Task: estimate the HSE06 result for a Cr-for-Ga substitution in cubic Al₃GaP₄ (P4̄3m, cubic) (atomically ordered alloy).
Answer: d_min(Cr–P), q = 0 2.38 Å, distance of the Cr atom from the lattice site, charge 0 0.10 Å, d_min(Cr–P), q = -1 2.43 Å, distance of the Cr atom from the lattice site, charge -1 0.00 Å, d_min(Cr–P), q = -2 2.44 Å and distance of the Cr atom from the lattice site, charge -2 0.00 Å